compound & symmetry & case & method & remark & result \\
\hline
CH$_{3}$NCCH$_{2}$(ads) → CH$_{2}$CNCH$_{2}$(ads) + H(ads) on Si-terminated NiSi$_{2}$(111) & - & - & RPBE//rev-vdW-DF2 & - & activation barrier from the adsorbed reactant 1.26 eV; energy of the transition state relative to the gas-phase reactant 0.16 eV \\
TiSi(210) slab with one F atom substituted at the Ti site 3.1 Å below its Si/Ti-terminated surface & - & axes b < c < a, F relaxes off the site & r2SCAN+rVV10 on rescaled rev-vdW-DF2 geometries & the same calculation in rev-vdW-DF2 missed its lab check on pure metals & substitution energy (F taken from gaseous HF minus ½ H2, Ti returned to solid Ti) 3.44 eV; segregation energy (from the like site 5.1 Å deep, negative if this site is favored) -0.69 eV \\
amorphous MoO$_{3}$ surface bearing 4.1 OH groups per square nanometer, a model of the native oxide on Mo metal & - & reaction Mo(CO)6 → Mo(CO)5* + CO, cell footprint 1.46 nm², gas pressure set to 10 Pa & transition-state theory on HSE06-D3(BJ)//r2SCAN+rVV10 & r2SCAN+rVV10 missed its lab check on sticking probabilities; from a constrained structure, not a true saddle; one patch of a glass that a learned potential made; with estimated vibrations & log10 of the net rate per site in s⁻¹, ignoring competing reactions (150 °C) -11.1; log10 of the net rate per site in s⁻¹, ignoring competing reactions (250 °C) -9.1; log10 of the net rate per site in s⁻¹, ignoring competing reactions (350 °C) -7.6; log10 of the net rate per site in s⁻¹, ignoring competing reactions (450 °C) -6.6 \\
S at the Ir/TaN coincidence phase boundary, (111) plane of Ir against the Ta-terminated (0001) plane of WC-type TaN & - & one impurity atom per 1.02 nm², near-coincidence match of 16:13 surface cells, in-plane rotation 13.9°, misfit accommodated by straining TaN 2.7% and 2.7% & DFT-r2SCAN & this method missed its lab check; an idealized interface, with no sites tried inside the TaN; the host has moments that may be an artifact; the conductor would break within itself first & Rice-Wang change in the work of separation per solute atom (negative if embrittling) (solute on the TaN fracture surface) -5.62 eV; change in the work of separation per area (solute on the TaN fracture surface) -0.88 J/m² \\
Ir(111) (clean surface) & - & C atom (bonded to 3 H and N; one of 8 alike) of intact adsorbed Sn(NMe2)4, at a coverage of 0.98/nm² & RPBE ΔSCF on r2SCAN+rVV10 geometries & not checked against measurements; partly dissociated, with a bond stretched by over 18%; at best metastable, as a reacted form is lower; a charge-transfer final state, so the main line may lie higher & core-level C 1s binding-energy shift (relative to C bonded to 3 H and N in gaseous Sn(NMe2)4, after adding the adsorbate-free surface's work function) -0.48 eV \\
interstitial O in amorphous In2O3 & - & at a site where it rests at charge 0 as a peroxide ion, with O bonded to In at 2.22 Å, In at 2.28 Å, In at 2.34 Å, and O bonded to In at 2.15 Å, In at 2.51 Å & HISS & a learned potential made the glass; not checked against measurements, and a related check on crystals missed; a single hole may be bound too weakly; one site in one model & effective correlation energy U -0.28 eV \\
densified amorphous SiO2 & - & reaction Si-O + HF → Si-F + H-O of one molecule with one Si-O bond, at one 1.65 Å bond picked for a low transition state, with the attacked Si bonded to 4 O, and the leaving O to 2 Si at an angle of 124° to the bond & r2SCAN+rVV10 & the glass is a bond-switching model & zero-point correction to the energy of the molecule beside the bond before it reacts (relative to the free gas and the empty glass) 0.07 eV; zero-point correction to the transition-state energy (relative to the free gas and the empty glass) 0.00 eV; zero-point correction to the reaction energy (from the free gas and the empty glass) 0.11 eV \\
gas-phase ion-pair formation e⁻ + TiF(NMe2) → TiF⁺ + NMe2⁻ + e⁻ & - & - & B2GP-PLYP-D3(BJ)//ωB97X-D3(BJ) & not checked against measurements & thermochemical threshold energy at 0 K 10.03 eV \\
V_O + N near the interface of a-HfO$_{2}$ on a-In$_{2}$O$_{3}$ & - & 1.3 Å into the a-In$_{2}$O$_{3}$ from interface 1 & HISS & one site in one model; the glass itself may hold the carrier; includes a wider rearrangement of the stack; an unsure charge correction; the same calculation in HSE06 missed its lab check & transition level above valence band of amorphous In2O3 (+4/+3) 2.64 eV \\
transition state of the gas-phase protolysis Pt(MeCp)(CH3)3 + HN(CH3)2 → Pt(N(CH3)2)(MeCp)(CH3)2 + CH4 & - & via the spin-singlet route & ωB97X-D3(BJ) & - & H-C distance (forming bond) 1.37 Å; H-C Mayer bond order (forming bond) 0.53 \\
O at an interstitial site in amorphous Ga-Zn oxide (Ga:Zn = 5:1 at. ratio) & - & at a site where it rests at charge 0 as a peroxide ion, with O bonded to Zn at 2.05 Å, Ga at 2.11 Å, Ga at 2.34 Å, and O bonded to Ga at 1.83 Å & DD-PBE0 & a learned potential made the glass; not checked against measurements, and a related check on crystals missed; a single hole may be bound too weakly; one site in one model & transition level below conduction band (0/-1) 1.85 eV; transition level below conduction band (-1/-2) 2.46 eV; transition level above valence band (0/-1) 2.96 eV; transition level above valence band (-1/-2) 2.35 eV \\
an O vacancy with added 2 F near the interface of orthorhombic Hf0.5Zr0.5O2(100) on amorphous SiO2 & - & 0.3 Å into the orthorhombic Hf0.5Zr0.5O2 from interface 1 & DFT-HSE06 & one site in one model; this method missed its lab check & isotropic O-17 hyperfine coupling of the atom with the most spin (charge state +1) -49.6 MHz \\
Rh (elemental rhodium) & Fm$\bar{3}$m, no. 225 & Cl at a vacancy trap site, Cl coordinated by 12 Rh & PBEsol on rescaled r2SCAN geometries & not checked against measurements; the small cell strains the interstitial, raising its energy & binding energy of interstitial Cl to the vacancy (positive if they attract, without zero-point energy) 4.60 eV; binding energy of interstitial Cl to the vacancy (positive if they attract, with zero-point energy from r2SCAN) 4.66 eV \\
initially clean buckled-dimer Si(100)-p(2×2) with 10.2 Cl atoms added per nm² & - & one impact of a neutral 25 eV Ar atom, normal incidence, impact parameters 1.95 Å to Cl (1.1 Å deep) and 1.75 Å to Si (4.3 Å deep), slab at 0 K, depth measured from the topmost host atom, positive inward & r2SCAN molecular dynamics & one trajectory, not a mean & depth of the projectile (at 452.4 fs) -0.75 Å \\
gas-phase dissociative electron attachment e⁻ + MoOCl(OEt) → MoO(OEt) + Cl⁻ & - & - & r2SCAN-D4//ωB97X-D3(BJ) & not checked against measurements & thermochemical threshold energy at 0 K 0.80 eV \\
gaseous Mo(C6H6)(CO)2 & - & name: (benzene)dicarbonylmolybdenum & ωB97M-V//ωB97X-D3(BJ) & - & Mo 4d share of the extra electron's orbital in the relaxed anion 39 %; C 2p share of the extra electron's orbital in the relaxed anion 35 %; Mo 5s share of the extra electron's orbital in the relaxed anion 12 %; O 2p share of the extra electron's orbital in the relaxed anion 9 %; share of the extra electron's orbital in the relaxed anion that lies outside the free atoms' occupied shells 5 %; root-mean-square radius of the extra electron's orbital in the relaxed anion 2.1 Å \\